{"formula": "monoclinic Na₂Li₂ZrSO₃", "sg": "Cm", "xc": "r2SCAN meta-GGA", "remark": "doubtful: the cell and its end members may not have kept one structure", "formation energy referenced to the C2/m phases of Na₂Li₂ZrO₄ and Na₂Li₂ZrS₄ [meV/atom]": 30.21}